According to r2SCAN+U, Li2NiO2 in Immm has an electron Frohlich coupling of 2.02, an electron polaron binding of 164 meV, an electron polaron mass of 2.4 m_e, a hole Frohlich coupling of 3.01, a hole polaron binding of 247 meV and a mean longitudinal polar phonon of 80 meV.